NpF3 (neptunium trifluoride) (space group P63/m, no. 176) was studied in HSE06, where its calculated band gap E_g equals 3.46 eV. Zr4N3 (zirconium nitride) (space group Cmmm, no. 65) (biaxially strained by -2.4% in the (001) plane) was studied in PBEsol, where its calculated band gap E_g equals 0.00 eV. Within QSGW, BiInSi2O7 (space group C2, no. 5) is found to have a calculated band gap E_g of 6.08 eV. In6P4AsSb (space group P3m1, no. 156) (biaxially strained by -3% in the (0001) plane) was studied in r2SCANh, where its calculated band gap E_g equals 0.28 eV. Within HSE06, KNa2YCl6 (space group R3) (+3% biaxial strain in the (0001) plane, other dimensions held) is found to have a calculated band gap E_g of 6.61 eV. NbMn2Te6 (niobium manganese telluride) (space group C2/m, no. 12) (biaxially strained by +1.6% in the (010) plane) was studied in HSE06, where its calculated band gap E_g equals 0.00 eV. InAl3P4 (indium aluminum phosphide) (space group P3m1, no. 156) was studied in rev-vdW-DF2, where its calculated band gap E_g equals 1.42 eV. Pb2HfNbO6 (lead hafnium niobium oxide) (space group Fm-3m, no. 225) was studied in PBEsol+DMFT, where its calculated band gap E_g equals 0.00 eV. Within HSE06, Al5P2AsSb2 (space group R3m, no. 160) is found to have a calculated band gap E_g of 0.83 eV. Al2Te5 (aluminum telluride) (space group C2/m, no. 12) (fixed Tl2Te5 cell) was studied in HSE06, where its calculated band gap E_g equals 0.00 eV. Within TASK, intermetallic Ba2PtFeZn6 (space group Fm-3m, no. 225) is found to have a calculated band gap E_g of 0.00 eV. Li3BiO4 (lithium bismuth oxide) (space group I-43m, no. 217) (fixed Li3NbO4 cell) was studied in evGW0@r2SCAN, where its calculated band gap E_g equals 4.04 eV. Within PBEsol, intermetallic MgTaCu4 (space group F-43m, no. 216) is found to have a calculated band gap E_g of 0.00 eV. intermetallic NiPd2Sn4 (space group Cm, no. 8) (biaxially strained by -1.5% in the (010) plane) was studied in PBEsol, where its calculated band gap E_g equals 0.00 eV. Within WC, TaNb5C6 (tantalum niobium carbide) (space group R32, no. 155) (biaxially strained by -1.5% in the (0001) plane) is found to have a calculated band gap E_g of 0.00 eV. intermetallic Hf4Co2Cu (space group R-3m, no. 166) was studied in r2SCAN+rVV10, where its calculated band gap E_g equals 0.00 eV. Within HSE06, MgLa2Zn3Al4 (space group P-4m2) is found to have a calculated band gap E_g of 0.00 eV. Within MS-PBEl, Ta4V2C3N3 (space group P3m1, no. 156) is found to have a calculated band gap E_g of 0.00 eV. Within PBEsol, Ag4WO5 (silver tungsten oxide) (space group I4/m, no. 87) (biaxially strained by -1% in the (001) plane) is found to have a calculated band gap E_g of 0.00 eV. C6H10Se6 (space group C2, no. 5) (under an applied pressure of 6 GPa) was studied in GW (G₀W₀@HSE06), where its calculated band gap E_g equals 2.35 eV. intermetallic Zr6RuRh (space group I4/mmm, no. 139) was studied in HSE06, where its calculated band gap E_g equals 0.00 eV. Within HSE06, Co3N2 (space group I4/mmm) is found to have a calculated band gap E_g of 0.00 eV. Mn7Al2O6 (manganese aluminum oxide) (space group C2/m, no. 12) was studied in HSE06, where its calculated band gap E_g equals 0.00 eV. Within HSE06, VWB4 (vanadium tungsten boride) (space group Pmmm, no. 47) is found to have a calculated band gap E_g of 0.00 eV. Within TM, C22H12N2O2S (space group P-1) is found to have a calculated band gap E_g of 1.01 eV. Within r2SCAN, Pb2CdSnTe4 (lead cadmium tin telluride) (space group Imm2, no. 44) is found to have a calculated band gap E_g of 0.00 eV. Within HSE06, Pb4CdS3Se2 (space group I4/mmm) is found to have a calculated band gap E_g of 0.86 eV. Within HSE06, Cr2Hf3C2N3 (space group R3m, no. 160) is found to have a calculated band gap E_g of 0.00 eV. Within HSE06, Ag2ZnSnSTe3 (space group Cm) (-1% biaxial strain in the (001) plane) is found to have a calculated band gap E_g of 0.46 eV. Mn5S6 (space group P-31c) was studied in HSE06 (remark: not the ground state), where its calculated band gap E_g equals 0.00 eV. Within HLE16, CeNF (space group R-3m) (+3.6% shear strain between [1-100] and [0001]) is found to have a calculated band gap E_g of 0.62 eV. Within HSE06, NbCo4Ge3 (space group I4/mmm) (remark: doubtful: it relaxed to a cell whose proportions differ from the given one's by over 8%) is found to have a calculated band gap E_g of 0.00 eV.